Crystal; Space group; Functional; Result
Pb₂TiO₆; Pbcn; r2SCAN+rVV10; E_form -1.8 eV/atom
CaTi₂O₄; Cmcm; r2SCAN+U; "largest local moment 0.64 Bohr magnetons; magnetisation μ0M 0.00 T; energy gain of the FM state over the most stable alternative spin configuration -112 meV per magnetic atom"